According to transition-state theory on r2SCAN+rVV10, the reaction Ru(tmm)(CO)3 → Ru(tmm)(CO)2* + CO (Ru(tmm)(CO)3 = tricarbonyl(trimethylenemethane)ruthenium) on hydroxylated monoclinic HfO2(-111), with 2.3 terminal OH and 2.3 bridging OH per nm² (1.31 nm² cell, gas at 10 Pa) (remark: this method missed its lab check on sticking probabilities) has an Arrhenius activation energy of the reaction from the adsorbed state at 250 °C of 1.48 eV, a base-10 logarithm of the Arrhenius A factor for reaction from the adsorbed precursor state in s⁻¹ at 250 °C of 13.0, a log10 of the forward rate constant from the adsorbed state (s⁻¹) at 250 °C of -1.2, a log10(k_−1/s⁻¹) for the reverse step at 250 °C of 9.6 and a log10 of the reaction probability at 250 °C of -10.9.
According to transition-state theory on optB88-vdW//r2SCAN+rVV10, the reaction Ru(EtCp)2 → C14H17Ru* + H* (by C-H scission; Ru(EtCp)2 = bis(ethylcyclopentadienyl)ruthenium) at a full inhibitor layer of butanoic acid (bound by nPrCOOH → C4H7O2* + ½ H2; 6.1 per nm²) on clean copper (111) surface (supercell area 1.48 nm², p_gas = 10 Pa) (remark: not checked against measurements; a surface atom is drawn up, over an unknown barrier; from a constrained structure, not a true saddle; with estimated vibrations) has an Arrhenius activation energy of the reaction from the adsorbed state at 250 °C of 3.73 eV, a log10 of the forward rate constant from the adsorbed state (s⁻¹) at 250 °C of -22.1 and a log10 of the reaction probability at 250 °C of -35.0.
According to transition-state theory on rev-vdW-DF2//r2SCAN+rVV10, the reaction [C7H17NO2Si]H* + Ru(EtCp)2 → [C7H17NO2Si]Ru(EtCp)* + EtCpH (Ru(EtCp)2 = bis(ethylcyclopentadienyl)ruthenium) at a full inhibitor layer of (3-aminopropyl)triethoxysilane (bound by APTES + H* → SiC7H18NO2* + C2H6O; 1.4 per nm²) on amorphous SiO2 with 4.1 OH per nm² (1.45 nm² cell, gas at 10 Pa) (remark: not checked against measurements; an unconfirmed saddle; one patch of a glass that a learned potential made; the slab has a lower form; with estimated vibrations) has an Arrhenius activation energy of the reaction from the adsorbed state at 250 °C of 2.40 eV, a log10(k_−1/s⁻¹) for the reverse step at 250 °C of 10.3 and a log10 of the reaction probability at 250 °C of -23.9.
At the transition-state theory on r2SCAN+rVV10 level, the reaction EtOH → OEt* + H* (by O-H scission, with the H going to the surface's N; EtOH = ethanol) on bare cubic TaN(100), distorted (1.54 nm² cell, gas at 10 Pa) (remark: this method missed its lab check on sticking probabilities; a structure isn't fully relaxed; the ideal slab's distortion is peculiar to this cell) shows an Arrhenius activation energy of the reaction from the adsorbed state at 250 °C of 0.13 eV, a base-10 logarithm of the Arrhenius A factor for reaction from the adsorbed precursor state in s⁻¹ at 250 °C of 12.7, a log10 of the forward rate constant from the adsorbed state (s⁻¹) at 250 °C of 11.5, a log10(k_−1/s⁻¹) for the reverse step at 250 °C of 5.2 and a log10 of the site-normalized forward reaction rate in s⁻¹ at 250 °C, treating the reaction as irreversible of 4.5.